β-Si3N4(0001) covered with NH2 (6.0 nm⁻²) and NH (6.0 nm⁻²), band of the Si-N stretch of NH2 bonded to Hf and Si (4 modes per cell) at the reacting site before the step N-H* + N-HfCl3* → (N)2HfCl2* + HCl (earlier: HfCl4 binds at N-H and loses Cl as HCl), slab model with a cell area of 1.5 nm²
functional: rev-vdW-DF2
avg. bond length (stretching bonds): 1.770 Å

amorphous SiO2 surface with 4.1 OH groups per nm², band of the N-C stretch of CH2 bonded to C and N (mixed with the rock of CH3 bonded to C; C-C stretch of CH3 bonded to C; the 3rd highest in wavenumber of 3 such; one mode per cell) at the reacting site before the step O-H* + O-Hf(NEtMe)3* → (O)2Hf(NEtMe)2* + HNEtMe (earlier: Hf(NEtMe)4 binds at O-H and loses NEtMe as HNEtMe), slab model with a cell area of 1.5 nm²
functional: rev-vdW-DF2
remark: one small patch, and a learned potential made the glass
avg. bond length (stretching bonds): 1.468 Å

clean (001) surface of Si0.5Ge0.5, 2×1-reconstructed, band of the Si-Si stretch of SiH3 bonded to Si (mixed with the motion of the slab's own bonds; one mode per cell) at the reacting site after the step Si2H6(g) → Si2H5* + H* (at the two atoms of one dimer (bare Si and bare Si)), slab model with a cell area of 2.5 nm²
functional: rev-vdW-DF2
remark: the product may have lower forms
avg. bond length (stretching bonds): 2.347 Å

(2×2)-O/Ru(0001), 0.25 ML in hcp hollow sites, band of the Al-C stretch of CH3 bonded to Al and Ru (mixed with the Al-O stretch of O bonded to Al and three Ru; the higher in wavenumber of 2 such; one mode per cell) at the reacting site after the step AlMe3 → AlMe2* + Me*, slab model with a cell area of 1.0 nm²
functional: r2SCAN+rVV10
remark: the product may have lower forms
avg. bond length (stretching bonds): 1.989 Å
bond-projected interatomic force constant in Cartesian coordinates: 8.8 eV/Å²
relative contribution of the named vibration to the band: 51 %

amorphous InGaZnO4 surface with 6.9 OH groups per nm², band of the O-H stretch of OH bonded to Ga and In (one mode per cell) at the reacting site before the step O-H* + O-AlMe2* → (O)2AlMe* + CH4 (earlier: AlMe3 monomer binds at O-H and loses Me as CH4), slab model with a cell area of 1.2 nm²
functional: r2SCAN+rVV10
remark: one small patch, and a learned potential made the glass
avg. bond length (stretching bonds): 0.962 Å

silicon (001) (clean, 2x1 reconstruction), band of the symmetric Si-Cl stretch of Cl bonded to Si (mixed with the motion of the slab's own bonds; Si-Si stretch of Si bonded to three Cl and Si; the lower in wavenumber of 2 such; one mode per cell) at the reacting site after the step SiHCl3(g) → SiCl3* + H* (at the two atoms of one dimer (bare Si and bare Si)), slab model with a cell area of 2.4 nm²
functional: r2SCAN+rVV10
remark: the product may have lower forms
avg. bond length (stretching bonds): 2.049 Å
bond-projected interatomic force constant in Cartesian coordinates: 14.4 eV/Å²

surface-hydroxylated α-Al2O3(0001) with bridge-bonded OH at an areal density of 15.3 nm⁻², band of the symmetric C-H stretch of CH3 bonded to Si (2 modes per cell) at the reacting site before the step O-H* + O-SiMe2(NMe2)* → (O)2SiMe2* + HNMe2 (earlier: SiMe2(NMe2)2 binds at O-H and loses NMe2 as HNMe2), slab model with a cell area of 1.4 nm²
functional: r2SCAN+rVV10
avg. bond length (stretching bonds): 1.095 Å
bond-projected interatomic force constant in Cartesian coordinates: 29.9 eV/Å²

bare (111)-oriented Al, band of the symmetric Si-C stretch of CH3 bonded to Si (one mode per cell) at the reacting site before the step SiMe3* → SiMe2* + Me* (earlier: SiMe3(NMe2) dissociates at its bond to NMe2), slab model with a cell area of 1.1 nm²
functional: PBEsol
avg. bond length (stretching bonds): 1.894 Å

H-terminated Ge(110) (apart from the reaction site), band of the antisymmetric B-H stretch of BH2 bonded to two Ge (one mode per cell) at the reacting site after the step B2H6(g) → BH3* + BH3(g) (at two bonded surface atoms (bare Ge and bare Ge)), slab model with a cell area of 1.4 nm²
functional: r2SCAN+rVV10
remark: the product may have lower forms
avg. bond length (stretching bonds): 1.192 Å
bond-projected interatomic force constant in Cartesian coordinates: 22.0 eV/Å²